Computed values

r²SCAN gives MgIr3 (Imm2) a ΔE_f of -0.28 eV/atom.
HSE06 predicts that LaNb2Ru3 (P4/mmm) (+0.8% biaxial strain in the (100) plane) (remark: without LO-TO splitting) has a highest Γ-point phonon frequency of 289 cm-1.
r2SCAN-L predicts that Ti3MoW2Ge2Si (Amm2) has a calculated E_g of 0.00 eV.
HSE06 predicts that AuCuAl2Se4 (I-4) (sheared by +1.12% between the [100] and [001] axes) has a calculated direct band gap of 1.757 eV, an E_strain of 0.274 meV atom⁻¹ and a shear stress τ of 0.341 GPa.
r²SCAN predicts that CdIn2GeSbAs3 (Cm) (-0.75% uniaxial deformation along [010]) has a maximum distance from Sb to its first-shell neighbors of 2.805 angstrom and a strain averaged over the two transverse directions of 0.211 %.
HSE06 gives Ga7Sb5As2 (R3m) (at 4 GPa) a V/N of 25.6 Å^3/atom.
LDA gives A15 Ta3Au (Pm-3n) a density of states N(E) averaged over approximately E_F ± 0.2 eV of 1.449 states/eV per atom.
r2SCAN+SOC gives YTiRuAg (P4mm) a ΔE_f of -0.35 eV/atom.
HSE06 gives AlGa2NAs2 (Imm2) a calculated E_g of 0.32 eV.
B1WC gives ScOF (F-43m) a calculated E_g of 6.46 eV.
OFR2 gives LiSO3F (C2/m) (+0.75% (001) biaxial strain) a calculated E_g of 6.12 eV.
PBE0 gives K3AlP2 (Ibam) a calculated E_g of 2.23 eV.
r²SCAN gives Ti2HfC3 (Immm) a density of states N(E) averaged over approximately E_F ± 0.2 eV of 0.130 states/eV per atom, a directionally averaged bare plasma frequency of 3.660 eV and a directionally averaged resistivity–mean free path product of 25.36 10⁻¹⁶ Ω m².
LDA predicts that stannite-type Cu2ZnGeS4 has a V/N of 18.0 Å^3/atom.
r²SCAN predicts that Ni3PtAl8 (Pm-3m) has a calculated E_g of 0.00 eV.
PBEsol gives Y2Ni4SnSi3 (Amm2) a ΔE_f of -0.80 eV/atom.